rev-vdW-DF2//r2SCAN+rVV10 run on amorphous SiO2 with 1.4 free OH per nm², reaction Si(OiPr)3* + iPrOH(g) → Si(OiPr)4* + H* (on O) at a top Si atom (originally bonded to 4 O), 1.45 nm² cell (remark: not checked against measurements; a state may be metastable; another Si also takes a fifth neighbour, which the equation doesn't show; one patch of a glass that a learned potential made; the site is in a strained three-membered ring; the surface is metastable, as it has a lower form) finished: reaction energy for uptake of the ligand = -0.37 eV
HSE06-D3(BJ)//r2SCAN+rVV10 run on (10-10) surface of LaCl3, reaction La(PF3)* + PF3(g) → La(PF3)2* at a top La atom (originally bonded to 8 Cl), 1.96 nm² cell (remark: not checked against measurements; a state may be metastable) finished: reaction energy for uptake of the ligand = 0.65 eV
rev-vdW-DF2//r2SCAN+rVV10 run on fluorinated (-111)-oriented slab of monoclinic HfO2 with 18.3 × 10¹⁴ fluorine atoms per cm², reaction HfH3* + F* + H2(g) → HfH4* + HF(g) at a top Hf atom (originally bonded to 6 F; already out on the surface, 6.3 Å from its lattice site), in a rebuilt form of the surface, 1.31 nm² cell (remark: not checked against measurements; includes a rearrangement of the surface; the last uptake includes an O atom's return to its site; the surface has many rebuilt forms, and lower ones may exist; the surface is metastable, as it has a lower form) finished: reaction energy for uptake of the ligand = 1.90 eV
r2SCAN+rVV10 run on GaF3(01-12) at its sixfold site, reaction Ga(OCH3)2* + F* + CH3OH(g) → Ga(OCH3)3* + HF(g) at a top Ga atom (originally bonded to 6 F), 2.01 nm² cell (remark: not checked against measurements; a state may be metastable) finished: reaction energy for uptake of the ligand = 0.36 eV
HSE06-D3(BJ)//r2SCAN+rVV10 run on 6-fold site of α-AlF3(01-12), reaction Al(NMe2)* + F* + HNMe2(g) → Al(NMe2)2* + HF(g) at a top Al atom (originally bonded to 6 F), 1.92 nm² cell (remark: not checked against measurements; a state may be metastable) finished: reaction energy for uptake of the ligand = 1.33 eV
HSE06-D3(BJ)//r2SCAN+rVV10 run on GaN(0001) with three Cl for every four top Ga atoms, reaction GaH* + Cl* + H2(g) → GaH2* + HCl(g) at a top Ga atom (originally bonded to 3 N and 2 Cl), 1.05 nm² cell (remark: not checked against measurements; a state may be metastable; the polar slab has an unscreened field) finished: reaction energy for uptake of the ligand = 4.12 eV
r2SCAN+rVV10 run on unmodified α-Al2O3(0001) surface, reaction AlCl3(CO)* + CO(g) → AlCl3(CO)2* at a top Al atom (originally bonded to 3 O), 1.37 nm² cell (remark: not checked against measurements; a state may be metastable; the last uptake includes an O atom's return to its site) finished: reaction energy for uptake of the ligand = -0.23 eV
RPBE//r2SCAN+rVV10 run on (100) surface of HfF4, reaction Hf(OH)* + F* + H2O(g) → Hf(OH)2* + HF(g) at a top Hf atom (originally bonded to 6 F), 1.52 nm² cell (remark: not checked against measurements) finished: reaction energy for uptake of the ligand = 0.37 eV